| crystal | symmetry | method | theoretical band gap [eV] | measured |
|---|---|---|---|---|
| Sr24VW7O48 | No. 2 | r²SCANh | 0.8 | - |
| Ra6VO8 | No. 225 | DFT-r2SCAN | 0.0 | - |
| Ag3AsSe4 | No. 31 | DFT-HSE06 | 0.9 | - |
| tetragonal AgInS2 | - | DFT-HSE06 | 1.5 | band gap = 1.9 eV (chalcopyrite, 298 K, low-temperature form) |
| ScSbO3 | No. 160 | DFT-HSE06 | 4.6 | - |
| Sn15GeH64 | P1 | DFT-HSE06 | 6.1 | - |
| In3SbSe2 | No. 139 | DFT-HSE06 | 0.0 | - |
| KC4ON3H2 | No. 14 | DFT-HSE06 | 5.1 | - |